First-principles data

At the r2SCAN meta-GGA level, Pd2PtB2 (C2) shows an average distance d_avg from Pt to the 4 nearest atoms of 2.141 Å and an average distance d_avg from Pd to the 4 nearest atoms of 2.208 Å.